Simulation summary

Formula	Symmetry	Method	Resistivity times mean free path along worst axis [×10⁻¹⁶ Ω m²]
TiCuSn	P63/mmc	r²SCAN	61.1